{"compound": "SrZr2O5", "space_group": "Pnma", "system": "carriers: electrons, level: amset-hse06, length: 16, thickness: 5, oxide: 1, gates: 2, supply: 0.7, off: -8", "method": "HSE06", "inverse subthreshold slope of the n-channel FET [mV per decade]": 75, "NMOS DIBL [mV/V]": 81, "longitudinal electron mobility μ_n in the channel [cm²/Vs]": 7.6, "Fröhlich scattering rate of electrons in the channel [per ps]": 197.8}